Simulation summary

HSE06 run on Al2AsP (P-4m2) (remark: doubtful: it includes the strain energy of another functional's geometry) finished: AlP–AlAs mixing energy (F-43m endmembers as reference) = 8.591 meV/atom